Simulation summary

1. (112̄0)-oriented Fe₅Si surface (P3̄m1, trigonal), thickness t = 3.9 Å: HSE12s (remark: doubtful) work function 4.47 eV
2. MnFeSi (P-62m), (10-10) surface, 5.5 Å film: HSEsol work function 4.35 eV
3. (112̄0)-oriented Co₄PtNi₃ surface (R3m, rhombohedral), thickness t = 3.8 Å: r²SCAN work function 4.56 eV
4. ZrTi3Se8, Al substituting for Ti in a sheet, 1 in 9: HSE06 work function 5.99 eV
5. CaMgIn (P4/nmm), (100) surface, 13.3 Å film: BEEF-vdW work function 3.48 eV
6. (010)-oriented La₂Mn₂CGe₂ surface (C2/m, monoclinic), thickness t = 10.2 Å: PBEsol (remark: doubtful) work function 3.61 eV
7. NbFe₂Te₃ (P2₁/m, monoclinic), two-dimensional crystal, 1-layer: HSE06 work function 4.53 eV
8. (112̄0)-oriented BaSr₂Ca₄ surface (P3m1, trigonal), thickness t = 4.0 Å: r²SCAN work function 2.61 eV
9. Ba2InTe4 (P21/m), (001) surface, 9.3 Å film: SCAN+rVV10 (remark: doubtful) work function 3.19 eV
10. (100)-oriented MoPtNi₂ surface (I4̄m2, tetragonal), thickness t = 5.4 Å: PBEsol work function 4.98 eV
11. (101)-oriented La₂NiAl₄Ge₂ surface (I4/mmm, tetragonal), thickness t = 4.1 Å: HSE06 work function 3.39 eV
12. (010)-oriented V₂CuGa surface (P2₁/m, monoclinic), thickness t = 7.8 Å: r²SCAN+rVV10 work function 4.08 eV
13. (100)-oriented ScZrIn surface (I4mm, tetragonal), thickness t = 8.2 Å: PBEsol work function 3.16 eV
14. (001)-oriented Au₃In surface (Pmmn, orthorhombic), thickness t = 5.1 Å: r²SCAN+SOC work function 4.76 eV
15. MgHfZrAg (P4mm), (110) surface, 6.7 Å film: LDA work function 3.91 eV
16. Ta₄Mo, (100) surface slab, ~11 Å slab cut parallel to {210} of the cubic parent structure, with Nb occupying the outermost Ta sites: HISS work function 3.95 eV